DFT results

TiAl2 (Cmmm), neutral Ti vacancy, 36-atom cell, Ti-rich | LDA (remark: doubtful: it includes the strain energy of another functional's geometry) | defect formation energy 2.26 eV
CsCl-type LiPd (Pm-3m), (110) surface, 4.2 Å film | PBE | density of states within about 0.2 eV of the Fermi level 0.477 states/eV per atom
(001)-oriented rock-salt TlBr surface (Fm-3m, no. 225), 16.9 Å thick film | PBE+rVV10L | ionization energy 5.43 eV
InGaN2 (P3m1), (11-20) surface, 8.4 Å film | PBE+D4 (remark: doubtful: it includes the strain energy of another functional's geometry) | surface energy 1.60 J/m2
Cd5S4Se (R3m, no. 160) | PBE | lattice constant a 4.227 Å | lattice constant c 51.83 Å
(100)-oriented Cu3SbSe4 surface (I-42m, no. 121), 8.6 Å thick film | r²SCAN | density of states within about 0.2 eV of the Fermi level 0.671 states/eV per atom
Ti3Sn (Pm-3m, no. 221) | PBE | lattice constant a 4.167 Å | density 6.021 g/cm³ | mean distance to the nearest neighbour 2.946 Å | shortest distance between two atoms 2.946 Å; vs measured: Ti3Sn (P63/mmc): density 6 g/cm³
Mg4GeSiO8 (P3m1, no. 156), neutral missing magnesium atom (VMg) (site 1 of 2), vs. pure elements, 28 atoms/cell | r2SCAN+D3(BJ) (remark: doubtful: it includes the strain energy of another functional's geometry) | defect formation energy 9.41 eV
Hf2ZrTiS8 (C2/m, no. 12), atomically thin sheet, 2-layer slab | LDA | hole mass (harmonic mean over directions) 0.205 m_e
RuCoSi2 (P4/mmm), (110) surface, 4.1 Å film | vdW-DF-cx | density of states within about 0.2 eV of the Fermi level 0.730 states/eV per atom
(10-10)-oriented hexagonal close-packed Sr surface, 14.5 Å thick film | optB86b-vdW (remark: doubtful: it includes the strain energy of another functional's geometry) | surface energy 0.42 J/m2
Ru2CuAl6 (C2/m, no. 12) | r²SCAN | energy of formation -0.53 eV/atom
InGaPAs (P3m1), Cd substituting for In (next to 3 As and 1 P), 1 in 8 | PBE (remark: doubtful: it includes the strain energy of another functional's geometry) | substitution energy 0.49 eV
(001)-oriented η-AuSn4 surface (Ccce, no. 68), 13.0 Å thick film | r²SCAN (remark: doubtful) | density of states within about 0.2 eV of the Fermi level 0.407 states/eV per atom
Bi2Te2Se (R-3m), sheet, 1 layer | PBE+D3(BJ) | cleavage energy 0.44 J/m2
Bi4Te3S3, atomically thin sheet | HSE06 (remark: doubtful: it includes the strain energy of another functional's geometry) | energy of mixing from Bi2Te3 and Bi2S3 as such sheets 46.90 meV/atom
Li2CuO2 (C2/m), Au substituting for Cu, 1 in 5 | r²SCAN (remark: doubtful) | density of states within about 0.4 eV of the Fermi level 0.374 states/eV per atom
GaSbTe3 (R3m, no. 160), atomically thin sheet, 2-layer slab | PBE+D3(BJ) (remark: doubtful) | work function 4.87 eV
Cd3STe2 (P31m, no. 157) | Stillinger-Weber (force field) | volume 30.7 Å³/atom
GeSn2Si3N8 (Pm, no. 6) | PBEsol (remark: doubtful) | hole mass (harmonic mean over directions) 1.792 m_e
GeSi2N4 (Pm, no. 6), oxygen at the nitrogen position (ON) (site 4 of 8), 1/16 substitution | rVV10 (remark: doubtful: it includes the strain energy of another functional's geometry) | substitution energy 0.46 eV
NiSi (Pmmn) | PBE | density of states within about 0.2 eV of the Fermi level 0.288 states/eV per atom | mean Fermi velocity 5.749 10⁵ m/s
(10-10)-oriented wurtzite CdSe surface (P63mc, no. 186), 3.7 Å thick film | HSE06@PBE | electron affinity 3.58 eV; vs measured: CdSe (hexagonal, P63mc): electron affinity 4.95 eV
rock-salt HfC, titanium at the hafnium position (TiHf), 1/16 substitution | PBE (remark: doubtful) | substitution energy 0.61 eV